{"compound": "MnMo5Nb6", "space_group": "Immm, no. 71", "method": "r2SCAN meta-GGA", "calculated band gap [eV]": 0.00}
{"compound": "Co4Ni3Ag", "space_group": "P2/m", "system": "neutral Ni vacancy (next to 8 Co and 4 Ni), 32-atom cell", "method": "DFT (PBEsol)", "density of states within about 0.4 eV of the Fermi level [states/eV per atom]": 1.165, "spin polarisation near the Fermi level [%]": -70.02, "net spin moment of the cell [μB]": 33.94, "largest spin moment on one atom [μB]": 1.790}
{"compound": "Fe3Ge", "space_group": "Fm-3m", "system": "Mn substituting for Ge, 1 in 8", "method": "r2SCAN meta-GGA", "lattice constant a [Å]": 5.760, "mean distance from the doped site to its 8 nearest neighbours [Å]": 2.485, "change in volume per atom [%]": 0.387}
{"compound": "Al7GaN8", "space_group": "Fmm2, no. 42", "system": "neutral Ga-on-Al antisite defect (site 3 of 4), supercell size: 64 atoms, reference: pure elements", "method": "r²SCAN+rVV10", "remark": "doubtful: it includes the strain energy of another functional's geometry", "formation energy [eV]": 2.46}
{"compound": "CaNiCN", "space_group": "P4/nmm", "system": "(100) surface, 6.8 Å film", "method": "HSE06 hybrid DFT", "calculated band gap [eV]": 0.00}
{"compound": "PbGeTe6", "space_group": "P4/mmm, no. 123", "method": "SG4", "density of states within about 0.4 eV of the Fermi level [states/eV per atom]": 0.429, "energy of mixing from PbTe3 and GeTe3 in the P4/mmm structure [meV/atom]": 15.89}
{"compound": "Be3Ba3AsP2H3", "space_group": "R3, no. 146", "method": "r2SCAN meta-GGA", "bulk modulus [GPa]": 60}
{"compound": "In3CoSc3Ge2", "space_group": "P-62m, no. 189", "method": "SevenNet-0 (machine-learned potential)", "volume [Å³/atom]": 19.7}